First-principles data

Calculations on AgCuAl2Te4 in I-42m with evGW0@r²SCAN yield a calculated band gap of 1.46 eV.
With MS-PBEl, we obtain for the WAlN2 (11-20) surface in P3m1 (film 7.5 angstroms in thickness) a density of states within about 0.2 eV of the Fermi level of 0.191 states/eV per atom.
Calculations on the FeRhS4 (010) surface in P21/c (film 11.0 angstroms in thickness) with r2SCAN yield a net moment of 0.17 μB/atom.
With r2SCAN, we obtain for a neutral Al-on-As antisite (site 3 of 3) in In2Al5P4As3 in R3m (42-atom cell) a mean outward shift of the defect site's first shell of neighbours of 0.019 Å and a largest shift of a host atom of 0.248 Å.
With r²SCAN+rVV10, we obtain for substitutional P on the Mg site (site 2 of 2) in beta-MgMoO4 (1 of 4 replaced) a net spin moment of the cell of 1 μB and a largest spin moment on one atom of 0.220 μB.
With DD-RSH-CAM, we obtain for LiNaPb2Br4Cl2 in P1 a calculated band gap of 4.84 eV.
Calculations on RuAl5 in I4/mcm with r2SCAN yield an energy of formation of -0.35 eV/atom.
Calculations on a neutral Cd vacancy (site 5 of 5) in Cd5Zn2S4Se3 in R3m (42-atom cell, from the pure elements) with optB88-vdW (remark: doubtful: it includes the strain energy of another functional's geometry) yield a defect formation energy of 2.33 eV.
With rev-vdW-DF2, we obtain for In6Ga2TeSe5S2 in Cm an energy of mixing from In3GaSe3S and In3GaTe3S in the R3m structure of 8.416 meV/atom.
With r2SCAN, we obtain for a (110) film of Ta4VMo (about 9 Å thick, with Nb for the outermost V) a density of states within about 0.2 eV of the Fermi level of 1.015 states/eV per atom.
Calculations on substitutional Mg on the Na site in juangodoyite Na2CuC2O6 (1 of 8 replaced) with HSE06 yield a calculated widest gap near the Fermi level of 2.245 eV, a calculated gap between filled and empty levels of 0.112 eV, a net spin moment of the cell of 3 μB and a largest spin moment on one atom of 0.729 μB.
With rigid-ion Morse (force field), we obtain for BaSrZr2O6 in I-42m a lowest optical phonon at the zone centre (negative if imaginary) of 28.72 cm⁻¹.
With PBEsol, we obtain for Nb4BSi in P4/mcc a bulk modulus of 218 GPa.
With LDA, we obtain for AcSbOSe2 in P4/nmm a lowest optical phonon at the zone centre (negative if imaginary) of -87.53 cm⁻¹.
Calculations on TaW3N4 in C2 with PBEsol yield a density of states within about 0.4 eV of the Fermi level of 0.351 states/eV per atom, a highest zone-centre vibration of the computed cell of 586.7 cm⁻¹ and an energy of mixing from WN and TaN in the I41md structure of -5.993 meV/atom.
Calculations on a neutral Sn-on-S antisite defect (site 4 of 7) in Sn4S7Te in Pm (24-atom supercell) with r²SCAN+SOC yield a density of states within about 0.4 eV of the Fermi level of 0.204 states/eV per atom.